Computed values

DFT-PBEsol run on ZnGa2SiN4 (I-42m), on the lattice of ZnGa2GeN4 finished: lowest q = 0 optical phonon frequency ν_opt (minus sign if imaginary) = 175.8 cm⁻¹, direction-averaged optical dielectric constant = 5.767, zero-frequency electronic refractive index (directional average) = 2.401, linear birefringence (e-ray index minus o-ray index) = -0.004
BEEF-vdW run on In4AlAs5 (#160) finished: V/N = 28.8 Å³/atom
PET-OMAD-S (machine-learned potential) run on TaW2B6 (#166), under uniaxial strain of -1% in the [11-20] direction (remark: without LO-TO splitting) finished: highest-frequency Γ mode without LO–TO splitting = 900 cm⁻¹
HSE03+SOC run on In4NAs3 (#25) finished: calculated electronic band gap = 0.00 eV
PET-OMAD-S (machine-learned potential) run on Ga4PAs2Bi (#38) finished: lowest q = 0 optical phonon frequency ν_opt (minus sign if imaginary) = 27.50 cm⁻¹, lattice thermal conductivity at 300 K, averaged over x, y and z = 6.841 W/(m K), orientation-averaged phonon thermal conductivity at 300 K for isotopically pure material = 6.905 W/(m K)
DFT (r2SCAN) run on Fr3LuF6 (#87) finished: V/N = 24.3 Å³/atom
LDA (VWN) run on CoIn2 (I4/mcm) (remark: doubtful) finished: D(E) averaged from about 0.2 eV below to about 0.2 eV above E_F = 0.724 states/eV per atom
DFT (LDA) run on RuRhP (#216) finished: V/N = 13.6 Å³/atom
r²SCAN+D4 run on CaO (P63/mmc) finished: lowest q = 0 optical phonon frequency ν_opt (minus sign if imaginary) = 186.1 cm⁻¹, direction-averaged optical dielectric constant = 3.595, zero-frequency electronic refractive index (directional average) = 1.896, linear birefringence (e-ray index minus o-ray index) = 0.035; vs measured: CaO (Fm-3m): electronic permittivity = 3.28 (square of refractive index, labelled sodium D line); CaO (phase not stated): refractive index = 1.837 (at 589 nm, made by fusion)
DFT (r2SCAN) run on Ti5Rh3 (#229) finished: formation enthalpy = -0.65 eV atom⁻¹
PBEsol+DMFT run on CaFeCoP2 (I-4m2), on the lattice of BaFeCoP2 finished: largest screened d-shell local moment in the paramagnetic phase = 0.186 μ_B, max. d-shell μ_inst = 1.737 μ_B, quasiparticle mass enhancement factor m*/m_b = 1.225
DFT (r2SCAN) run on K2Ga2GeO6 (#12), at 9 GPa finished: calculated direct band gap = 4.774 eV
r²SCAN+rVV10 run on BaCaPtO3 (C2/m), on the lattice of BaSrPtO3 finished: calculated electronic band gap = 1.07 eV
DFT-PBEsol run on Ga2AlPAs2 (#44) (remark: without LO-TO splitting) finished: highest-frequency Γ mode without LO–TO splitting = 415 cm⁻¹
DFT (r2SCAN) run on TiMo7 (P4/mmm) finished: electron-phonon resistivity at 300 K = 6.7 μΩ·cm
DFT (r2SCAN) run on VRh7 (#225) finished: electron-phonon resistivity at 300 K = 11.8 μΩ·cm